Simulation summary

When C<sub>20</sub>H<sub>13</sub>N<sub>3</sub>OS in P-1 is calculated with r2SCAN + spin-orbit coupling, the energy separation of the spin-split valence bands is 0.00 meV, the coefficient α of the SOC-induced valence-band spin splitting is 0.00 eV Å, the conduction-electron spin splitting is 0.00 meV and the CB spin-splitting coefficient α is 0.00 eV Å.
We ran r2SCAN + spin-orbit coupling on BePo (beryllium polonide) in P6<sub>3</sub>mc and found that its energy separation of the spin-split valence bands is 0.00 meV and its conduction-electron spin splitting is 3 meV.
When RhSbS3 in P21/m is calculated with r2SCAN + spin-orbit coupling, the energy separation of the spin-split valence bands is 0.00 meV, the coefficient α of the SOC-induced valence-band spin splitting is 0.00 eV Å, the conduction-electron spin splitting is 0.00 meV and the CB spin-splitting coefficient α is 0.00 eV Å.
When RuOsP<sub>4</sub> in P2/m is calculated with r2SCAN + spin-orbit coupling, the energy separation of the spin-split valence bands is 0.00 meV, the coefficient α of the SOC-induced valence-band spin splitting is 0.00 eV Å, the conduction-electron spin splitting is 0.00 meV and the CB spin-splitting coefficient α is 0.00 eV Å.
We ran r2SCAN + spin-orbit coupling on K<sub>5</sub>RbBr<sub>6</sub> in C2/m, No. 12 and found that its energy separation of the spin-split valence bands is 0.00 meV, its coefficient α of the SOC-induced valence-band spin splitting is 0.00 eV Å, its conduction-electron spin splitting is 0.00 meV and its CB spin-splitting coefficient α is 0.00 eV Å.
We ran r2SCAN + spin-orbit coupling on Lu3AgO6 in P-1 and found that its energy separation of the spin-split valence bands is 0.00 meV, its coefficient α of the SOC-induced valence-band spin splitting is 0.00 eV Å, its conduction-electron spin splitting is 0.00 meV and its CB spin-splitting coefficient α is 0.00 eV Å.
When C<sub>20</sub>H<sub>12</sub>Cl<sub>4</sub>N<sub>2</sub>O<sub>2</sub> in P-1 is calculated with r2SCAN + spin-orbit coupling, the energy separation of the spin-split valence bands is 0.00 meV, the coefficient α of the SOC-induced valence-band spin splitting is 0.00 eV Å, the conduction-electron spin splitting is 0.00 meV and the CB spin-splitting coefficient α is 0.00 eV Å.
We ran r2SCAN + spin-orbit coupling on C<sub>19</sub>H<sub>15</sub>N<sub>3</sub>O<sub>2</sub> in P-1 and found that its energy separation of the spin-split valence bands is 0.00 meV, its coefficient α of the SOC-induced valence-band spin splitting is 0.00 eV Å, its conduction-electron spin splitting is 0.00 meV and its CB spin-splitting coefficient α is 0.00 eV Å.
When CsC2O2 in C2/m is calculated with r2SCAN + spin-orbit coupling, the energy separation of the spin-split valence bands is 0.00 meV, the coefficient α of the SOC-induced valence-band spin splitting is 0.00 eV Å, the conduction-electron spin splitting is 0.00 meV and the CB spin-splitting coefficient α is 0.00 eV Å.
We ran r2SCAN + spin-orbit coupling on AcRh(BO<sub>3</sub>)<sub>2</sub> in R-3 and found that its energy separation of the spin-split valence bands is 0.00 meV, its coefficient α of the SOC-induced valence-band spin splitting is 0.00 eV Å, its conduction-electron spin splitting is 0.00 meV and its CB spin-splitting coefficient α is 0.00 eV Å.
When tetragonal lanthanum vanadate in I4<sub>1</sub>/amd is calculated with r2SCAN + spin-orbit coupling, the energy separation of the spin-split valence bands is 0.00 meV, the coefficient α of the SOC-induced valence-band spin splitting is 0.00 eV Å, the conduction-electron spin splitting is 0.00 meV and the CB spin-splitting coefficient α is 0.00 eV Å.
We ran r2SCAN + spin-orbit coupling on SrYBS4 in P21/m and found that its energy separation of the spin-split valence bands is 0.00 meV, its coefficient α of the SOC-induced valence-band spin splitting is 0.00 eV Å, its conduction-electron spin splitting is 0.00 meV and its CB spin-splitting coefficient α is 0.00 eV Å.
When NASICON-type RbHf<sub>2</sub>(PO<sub>4</sub>)<sub>3</sub> is calculated with r2SCAN + spin-orbit coupling, the energy separation of the spin-split valence bands is 0.00 meV, the coefficient α of the SOC-induced valence-band spin splitting is 0.00 eV Å, the conduction-electron spin splitting is 0.00 meV and the CB spin-splitting coefficient α is 0.00 eV Å.
When NaReO<sub>2</sub>F<sub>4</sub> in P-42<sub>1</sub>m is calculated with r2SCAN + spin-orbit coupling, the energy separation of the spin-split valence bands is 0.00 meV and the conduction-electron spin splitting is 61 meV.
When C<sub>12</sub>H<sub>13</sub>B<sub>2</sub>N in P-1 is calculated with r2SCAN + spin-orbit coupling, the energy separation of the spin-split valence bands is 0.00 meV, the coefficient α of the SOC-induced valence-band spin splitting is 0.00 eV Å, the conduction-electron spin splitting is 0.00 meV and the CB spin-splitting coefficient α is 0.00 eV Å.
When NaYAt<sub>4</sub> in P2/m is calculated with r2SCAN + spin-orbit coupling, the energy separation of the spin-split valence bands is 0.00 meV, the coefficient α of the SOC-induced valence-band spin splitting is 0.00 eV Å, the conduction-electron spin splitting is 0.00 meV and the CB spin-splitting coefficient α is 0.00 eV Å.